First-principles data

BaLaN (P4/nmm) by PBEsol → mean atomic volume 30.2 Å3/atom
C₁₄H₄S₁₂ (P-1, No. 2), under 4 GPa by r2SCAN+D3(BJ) → softest optical mode frequency at q = 0 (negative if unstable) 67.75 cm⁻¹
CoNi₂Sn₈ (P-1, No. 2) by PBEsol → θD from elastic constants 230.6 K
ordered Al₂Se₂Te₀.₅S₀.₅ (Pmm2, No. 25), +3% (100) biaxial strain by CHGNet 0.3.0 (machine-learned potential) → mean atomic volume 29.2 Å3/atom
NiPdCu₄Zn₆ (I4/mmm, No. 139) by vdW-DF3-opt1 → near-Fermi-level density of states (DOS, window half-width ≈ 0.4 eV) 0.326 states/eV per atom
LaY₂Co₂B₂C₃ (I4/mmm, No. 139) by OFR2 → magnetic moment per atom 0.10 μB/atom
CdTi₂C (R-3m, No. 166) by RPA@PBEsol (remark: doubtful: it includes the strain energy of another functional's geometry) → formation energy from the elements -0.60 eV/atom
ordered In₀.₆Ga₀.₄P₀.₄As₀.₆ (Cm, No. 8) by r2SCAN → mean atomic volume 25.0 Å3/atom
ordered NiGe₀.₂₅Si₀.₇₅ (P4mm, No. 99) by PBEsol → near-Fermi-level density of states (DOS, window half-width ≈ 0.2 eV) 0.300 states/eV per atom, C11 316.0 GPa, C12 69.56 GPa, C13 128.6 GPa, C33 388.8 GPa, C44 114.4 GPa
Ag8In3Sn (R3m) by r2SCAN → mass density 9.119 g/cc, average nearest-neighbor distance 2.916 Å, lattice parameter along the a axis 5.555 Å, c lattice constant 27.11 Å, mean bond length between the Ag site and its 6 nearest neighbours 2.774 Å
NiAs-type platinum monobismuthide by r2SCAN+SOC → near-Fermi-level density of states (DOS, window half-width ≈ 0.2 eV) 0.477 states/eV per atom, average Fermi velocity 8.035 10⁵ m/s
Ag₃TaSSe₃ (R3m, No. 160) by HSE06 → calculated energy band gap 2.47 eV